Heusler InAu2Sc by r2SCAN meta-GGA => wavelength of the reflectance dip 420 nm, reflectance at the dip minimum 43 %
Zn15Au2Hf2 (No. 166) by r2SCAN meta-GGA => wavelength of the reflectance dip 560 nm, reflectance at the dip minimum 52 %